HSE06 on r²SCAN geometries run on a-InGaZnO₄ cooled at a rate of 3 × 10¹² K/s, O atom (neighbours Ga at 1.81 Å (which has 3 O), Zn at 1.96 Å (4 O), In at 2.20 Å (5 O); 1.99 Å from the defect) at an O vacancy (charge +1; the missing O was bonded to 3 Ga; nearest metals Ga at 1.8 Å, Ga at 2.0 Å, Ga at 2.4 Å, Ga at 2.8 Å and Zn at 3.4 Å) (remark: not checked against measurements; a learned potential made the glass; this form is never the stable one in HSE06) finished: ¹⁷O a_iso = -28.4 MHz, principal ¹⁷O hyperfine coupling constant of smallest magnitude = -12.9 MHz, ¹⁷O HFC tensor principal value of intermediate magnitude = -13.6 MHz, largest-magnitude principal component of the oxygen-17 hyperfine interaction = -58.5 MHz